Calculated properties

Formula	System	Theory	Length of the F–Si bond [angstrom]	F–Ta bond length to the adsorbate [angstrom]
β-Si3N4 (0001) surface holding 6.0 F atoms and 6.0 NH species per nm²	surface F atom (bonded to Si, and to Ta of the adsorbate; level with the adsorbate-free surface's top heavy atom) beside intact adsorbed TaCl5, adsorption density 0.67 nm⁻²	r2SCAN+rVV10	1.64	2.39